Simulation summary

Crystal  Space group  Functional  Remark  Formation energy per atom [eV atom⁻¹]
Y4CNO2  I4/mmm  r2SCAN  -  -2.31
CdHg₂In₃Sb₃Se₃  Cm, #8  r2SCAN  -  -0.34
TbSF  P4/nmm, #129  r2SCAN  -  -3.27
YZnGa2Al4  P4/mmm  HSE06  doubtful: it includes the strain energy of another functional's geometry  -0.20
HfZr₂GeC₄  P3m1, #156  PET-OMAD-S (machine-learned potential)  -  0.02
Ga₇P₄Sb₃  R3m, #160  BEEF-vdW  -  -0.24
AgNaSn₂Cl₆  R3, #146  PBEsol+D3(BJ)  doubtful: it includes the strain energy of another functional's geometry  -1.09
Pb₃PtS₇Te  R3m, #160  r2SCAN  -  -0.25
ordered In₀.₇₅Ga₀.₂₅P₀.₅As₀.₅  P3m1, #156  r2SCAN  -  -0.38
Sc2Zn2Sn  Cmmm  PBEsol  -  -0.51
Na₂HgTe₂  I4/mmm, #139  PET-OMAD-S (machine-learned potential)  -  -0.53
V₂GaN  R-3m, #166  PET-OMat-S (machine-learned potential)  -  -0.74